Simulation summary

formula & symmetry & system & functional & result \\
\hline
Eu5Pd2(0 0 1) surface & #15 & 7.6 Å slab & r²SCAN & surface energy per unit area 0.74 J m⁻² \\
Sc2PAs & R-3m & neutral As vacancy, 28-atom cell & r²SCAN & mean density of states in a window of roughly ±0.4 eV centred on E_F 0.241 states/eV per atom \\